Calculated properties

Within DFT-HSE06, orthorhombic ScAgSnS3 (scandium silver tin sulfide) in Cmcm, orthorhombic is found to have a theoretical electronic band gap of 1.28 eV.